Within r2SCAN, Cs9 I11 Mg1 (#173) is found to have a net magnetization of 0.0 μB per atom.
Within r2SCAN+U, Cs1 Fe1 O7 P2 (#14) is found to have a net magnetization of 0.0 μB per atom.
Within r2SCAN, LaAl4Si3 (P-3m1) is found to have a net magnetization of 0.0 μB per atom.
In1 N2 Y1 (#62) was studied in r2SCAN, where its net magnetization equals 0.0 μB per atom.
Within r2SCAN+U, Mn1 Ni2 O6 Ti1 (#146) is found to have a net magnetization of 0.1 μB per atom.
Within r2SCAN, In2 O6 Ru1 Sr1 (#62) is found to have a net magnetization of 0.0 μB per atom.
Within rev-vdW-DF2, Al1 Cu5 La12 S19 Se9 Si3 (#1) is found to have a net magnetization of 0.0 μB per atom.
Co3 Fe3 Pt2 (#38) was studied in r2SCAN, where its net magnetization equals 2.0 μB per atom.
Within r2SCAN+rVV10, B1 Bi1 Mn1 Y2 (#35) (remark: the magnetic order is undecided) is found to have a net magnetization of 0.3 μB per atom.
Cd1 Mg1 O3 Zn1 (#156) was studied in r2SCAN, where its net magnetization equals 0.0 μB per atom.
Within r2SCAN+rVV10, Al1 In1 O5 Sn1 (#58) is found to have a net magnetization of 0.0 μB per atom.
W4MnSi2 (Cmme) was studied in r2SCAN (remark: the magnetic order is undecided), where its net magnetization equals 0.0 μB per atom.